| Compound | Symmetry | System | Theory | Remark | Result |
|---|---|---|---|---|---|
| TiPt5 | Cmmm, No. 65 | (100) surface plane, slab thickness = 5.8 Å | HISS | - | computed band gap 0.0 eV |
| O1-NiO2 | P-3m1 | - | HISS | - | computed widest gap near the Fermi level 3.093 eV; computed gap between filled and empty levels 3.093 eV |
| D019 WCo3 | - | gallium substituting for cobalt (Ga(Co)), x_Ga = 8.33% | DFT-LDA | - | density of states within about 0.4 eV of the Fermi level 0.864 states/eV per atom; net spin moment of the cell 0.000 μB; largest spin moment on one atom 0.000 μB |
| RhAl3 | P4_2/mnm, No. 136 | germanium substituting for aluminum (Ge(Al)) (2-fold site), 1/24 substitution | r2SCAN meta-GGA | - | density of states within about 0.4 eV of the Fermi level 0.210 states/eV per atom |
| Ti2C | - | slab model of the (100) surface, approximately 10 Å thick, with Ta on the outermost Ti sites | DFT (PBEsol) | - | density of states within about 0.2 eV of the Fermi level 0.785 states/eV per atom |
| LuPdAl | P-62m, No. 189 | (10-10) surface plane, slab thickness = 6.2 Å | r2SCAN+rVV10 | - | surface energy 1.9 J/m² |
| Hf3Ni4Si2 | P31m, No. 157 | neutral missing hafnium atom (v(Hf)), 27-atom supercell, referenced to the pure elements | DFT (PBEsol) | - | defect formation energy 3.7 eV |
| Y2PtPd5 | Pbam | neutral Pt-on-Y antisite, 32-atom cell, from the pure elements | HSE06 hybrid DFT | doubtful: it includes the strain energy of another functional's geometry | defect formation energy 4.2 eV |